- Ba2YInS5 (Cmc2_1): r2SCAN+rVV10 principal component of the electric field gradient at the yttrium site 2.18 ×10²¹ V/m², η of the EFG at Y 0.91, principal component of the electric field gradient at the indium site 11.8 ×10²¹ V/m², η of the EFG at In 0.77, size of the In NMR quadrupolar coupling C_Q 220 MHz, highest zero-field quadrupole resonance frequency of the In nuclei 34.9 MHz
- Fe3O(TeO3)3Cl (P21/c): r2SCAN+U principal component of the electric field gradient at the chlorine site -5.52 ×10²¹ V/m², η of the EFG at Cl 1, size of the Cl NMR quadrupolar coupling C_Q 10.9 MHz, highest zero-field quadrupole resonance frequency of the Cl nuclei 6.29 MHz
- MgPu2Cl6 (C2/m): r2SCAN+rVV10 principal component of the electric field gradient at the magnesium site -0.37 ×10²¹ V/m², η of the EFG at Mg 0.44, size of the Mg NMR quadrupolar coupling C_Q 1.78 MHz, highest zero-field quadrupole resonance frequency of the Mg nuclei 0.515 MHz
- Y6Te2Se (C2/m): r2SCAN+rVV10 principal component of the electric field gradient at the tellurium site -9.47 ×10²¹ V/m², η of the EFG at Te 0.31, principal component of the electric field gradient at the selenium site -1.17 ×10²¹ V/m², η of the EFG at Se 0.04
- SrCdGa3 (I-4m2): r²SCAN principal component of the electric field gradient at the strontium site 2.33 ×10²¹ V/m², η of the EFG at Sr 0.00, size of the Sr NMR quadrupolar coupling C_Q 17.2 MHz, highest zero-field quadrupole resonance frequency of the Sr nuclei 2.86 MHz, principal component of the electric field gradient at the cadmium site -8.11 ×10²¹ V/m², η of the EFG at Cd 0.00
- BaAg2MgV2O8 (P-3): r²SCAN principal component of the electric field gradient at the magnesium site -0.38 ×10²¹ V/m², η of the EFG at Mg 0.00, size of the Mg NMR quadrupolar coupling C_Q 1.83 MHz, highest zero-field quadrupole resonance frequency of the Mg nuclei 0.549 MHz, principal component of the electric field gradient at the vanadium site 0.181 ×10²¹ V/m², η of the EFG at V 0.00
- MnCr2AsO8 (Cmmm): r2SCAN+U principal component of the electric field gradient at the manganese site -4.29 ×10²¹ V/m², η of the EFG at Mn 0.59, size of the Mn NMR quadrupolar coupling C_Q 34.3 MHz, highest zero-field quadrupole resonance frequency of the Mn nuclei 9.71 MHz, principal component of the electric field gradient at the chromium site 4.88 ×10²¹ V/m², η of the EFG at Cr 0.77
- BaAg2ZrF8 (P2/m): r²SCAN principal component of the electric field gradient at the zirconium site 12.6 ×10²¹ V/m², η of the EFG at Zr 0.08, size of the Zr NMR quadrupolar coupling C_Q 53.8 MHz, highest zero-field quadrupole resonance frequency of the Zr nuclei 16.1 MHz
- YCoRuSi2 (I-4m2): r²SCAN principal component of the electric field gradient at the yttrium site -5.61 ×10²¹ V/m², η of the EFG at Y 0.00, principal component of the electric field gradient at the cobalt site -0.75 ×10²¹ V/m², η of the EFG at Co 0.00, size of the Co NMR quadrupolar coupling C_Q 7.62 MHz, highest zero-field quadrupole resonance frequency of the Co nuclei 1.63 MHz
- HfTa2Se6 (C2/m): r2SCAN+rVV10 principal component of the electric field gradient at the hafnium site -11.3 ×10²¹ V/m², η of the EFG at Hf 0.77, size of the Hf NMR quadrupolar coupling C_Q 918 MHz, highest zero-field quadrupole resonance frequency of the Hf nuclei 184 MHz, principal component of the electric field gradient at the tantalum site -15.3 ×10²¹ V/m², η of the EFG at Ta 0.38
- WFe4Zn (F-43m): r²SCAN principal component of the electric field gradient at the tungsten site 0.00 ×10²¹ V/m², principal component of the electric field gradient at the iron site -9.01 ×10²¹ V/m², η of the EFG at Fe 0.00, principal component of the electric field gradient at the zinc site 0.00 ×10²¹ V/m²
- BaFe2Al3 (Cmcm): r²SCAN principal component of the electric field gradient at the barium site -15.6 ×10²¹ V/m², η of the EFG at Ba 0.38, size of the Ba NMR quadrupolar coupling C_Q 89.0 MHz, highest zero-field quadrupole resonance frequency of the Ba nuclei 45.6 MHz, principal component of the electric field gradient at the iron site -8.66 ×10²¹ V/m², η of the EFG at Fe 0.39
- Sr6Sb2AsSe (P2_1/c): r2SCAN+rVV10 principal component of the electric field gradient at the antimony site -6.87 ×10²¹ V/m², η of the EFG at Sb 0.78, size of the Sb NMR quadrupolar coupling C_Q 90.3 MHz, highest zero-field quadrupole resonance frequency of the Sb nuclei 24.8 MHz, principal component of the electric field gradient at the arsenic site -5.62 ×10²¹ V/m², η of the EFG at As 0.98
- Ti3ZnAl2 (Cmmm): r²SCAN principal component of the electric field gradient at the zinc site -5.84 ×10²¹ V/m², η of the EFG at Zn 0.09, size of the Zn NMR quadrupolar coupling C_Q 17.2 MHz, highest zero-field quadrupole resonance frequency of the Zn nuclei 5.16 MHz, principal component of the electric field gradient at the aluminum site -2.56 ×10²¹ V/m², η of the EFG at Al 0.04
- LaPoF (P6_3/mmc): r²SCAN principal component of the electric field gradient at the fluorine site -5.53 ×10²¹ V/m², η of the EFG at F 0.00
- Sr3Mg4Au4 (Immm): r²SCAN principal component of the electric field gradient at the magnesium site -0.64 ×10²¹ V/m², η of the EFG at Mg 0.43, size of the Mg NMR quadrupolar coupling C_Q 3.09 MHz, highest zero-field quadrupole resonance frequency of the Mg nuclei 0.896 MHz
- MnCrTi3(PO4)6 (P1): r2SCAN+U principal component of the electric field gradient at the manganese site -4.39 ×10²¹ V/m², η of the EFG at Mn 0.07, size of the Mn NMR quadrupolar coupling C_Q 35.1 MHz, highest zero-field quadrupole resonance frequency of the Mn nuclei 10.5 MHz, principal component of the electric field gradient at the chromium site -6.81 ×10²¹ V/m², η of the EFG at Cr 0.73
- CsAg2Cl3 (Immm): r2SCAN+rVV10 principal component of the electric field gradient at the cesium site 2.01 ×10²¹ V/m², η of the EFG at Cs 0.18, size of the Cs NMR quadrupolar coupling C_Q 0.167 MHz, highest zero-field quadrupole resonance frequency of the Cs nuclei 0.036 MHz, principal component of the electric field gradient at the silver site -1.49 ×10²¹ V/m², η of the EFG at Ag 0.16
- LaRh2Al9 (P6/mmm): r²SCAN principal component of the electric field gradient at the lanthanum site -4.10 ×10²¹ V/m², η of the EFG at La 0.00, size of the La NMR quadrupolar coupling C_Q 20.4 MHz, highest zero-field quadrupole resonance frequency of the La nuclei 4.37 MHz, principal component of the electric field gradient at the rhodium site -3.84 ×10²¹ V/m², η of the EFG at Rh 0.00
- Ti4Mo2Zn3C3 (C2/c): r²SCAN principal component of the electric field gradient at the molybdenum site -1.37 ×10²¹ V/m², η of the EFG at Mo 0.54, size of the Mo NMR quadrupolar coupling C_Q 0.729 MHz, highest zero-field quadrupole resonance frequency of the Mo nuclei 0.208 MHz
- RbSmTe2 (R-3m): r2SCAN+rVV10 principal component of the electric field gradient at the rubidium site -3.11 ×10²¹ V/m², η of the EFG at Rb 0.00, size of the Rb NMR quadrupolar coupling C_Q 10.0 MHz, highest zero-field quadrupole resonance frequency of the Rb nuclei 5.01 MHz, principal component of the electric field gradient at the tellurium site -0.20 ×10²¹ V/m², η of the EFG at Te 0.00
- Rb6LuS4 (P6_3mc): r2SCAN+rVV10 principal component of the electric field gradient at the lutetium site -1.08 ×10²¹ V/m², η of the EFG at Lu 0.00, size of the Lu NMR quadrupolar coupling C_Q 91.0 MHz, highest zero-field quadrupole resonance frequency of the Lu nuclei 19.5 MHz
- La6PtAg (I4/mmm): r²SCAN principal component of the electric field gradient at the silver site -6.99 ×10²¹ V/m², η of the EFG at Ag 0.00
- SrAg2Sn2 (P4/nmm): r²SCAN principal component of the electric field gradient at the strontium site 2.06 ×10²¹ V/m², η of the EFG at Sr 0.00, size of the Sr NMR quadrupolar coupling C_Q 15.2 MHz, highest zero-field quadrupole resonance frequency of the Sr nuclei 2.53 MHz
- CsZn2InCl6 (C2/c): r2SCAN+rVV10 principal component of the electric field gradient at the cesium site 6.19 ×10²¹ V/m², η of the EFG at Cs 0.05, size of the Cs NMR quadrupolar coupling C_Q 0.513 MHz, highest zero-field quadrupole resonance frequency of the Cs nuclei 0.110 MHz, principal component of the electric field gradient at the zinc site 3.86 ×10²¹ V/m², η of the EFG at Zn 0.91
- Zr2AgAl2 (P4/mbm): r²SCAN principal component of the electric field gradient at the zirconium site -7.96 ×10²¹ V/m², η of the EFG at Zr 0.01, size of the Zr NMR quadrupolar coupling C_Q 33.9 MHz, highest zero-field quadrupole resonance frequency of the Zr nuclei 10.2 MHz, principal component of the electric field gradient at the silver site -2.22 ×10²¹ V/m², η of the EFG at Ag 0.00
- LiCaCoF6 (C2/c): r2SCAN+U principal component of the electric field gradient at the lithium site -0.037 ×10²¹ V/m², η of the EFG at Li 0.48, size of the Li NMR quadrupolar coupling C_Q 0.036 MHz, highest zero-field quadrupole resonance frequency of the Li nuclei 0.019 MHz, principal component of the electric field gradient at the calcium site -1.20 ×10²¹ V/m², η of the EFG at Ca 0.36
- Ca4LaSe5 (I4/mmm): r2SCAN+rVV10 principal component of the electric field gradient at the lanthanum site 3.10 ×10²¹ V/m², η of the EFG at La 0.00, size of the La NMR quadrupolar coupling C_Q 15.4 MHz, highest zero-field quadrupole resonance frequency of the La nuclei 3.31 MHz
- Ta2NiRh (I4/mmm): r²SCAN principal component of the electric field gradient at the tantalum site -1.87 ×10²¹ V/m², η of the EFG at Ta 0.00, size of the Ta NMR quadrupolar coupling C_Q 144 MHz, highest zero-field quadrupole resonance frequency of the Ta nuclei 30.8 MHz, principal component of the electric field gradient at the nickel site -1.48 ×10²¹ V/m², η of the EFG at Ni 0.00
- Na3U2VSe6 (C2/m): r²SCAN principal component of the electric field gradient at the vanadium site -0.98 ×10²¹ V/m², η of the EFG at V 0.85, size of the V NMR quadrupolar coupling C_Q 1.24 MHz, highest zero-field quadrupole resonance frequency of the V nuclei 0.245 MHz
- Mg8Ir2In (Cm): r²SCAN principal component of the electric field gradient at the indium site -10.3 ×10²¹ V/m², η of the EFG at In 0.82, size of the In NMR quadrupolar coupling C_Q 192 MHz, highest zero-field quadrupole resonance frequency of the In nuclei 30.1 MHz
- Cs2Gd2Bi2S (I4/mmm): r2SCAN+rVV10 principal component of the electric field gradient at the sulfur site 1.16 ×10²¹ V/m², η of the EFG at S 0.00, size of the S NMR quadrupolar coupling C_Q 1.94 MHz, highest zero-field quadrupole resonance frequency of the S nuclei 0.971 MHz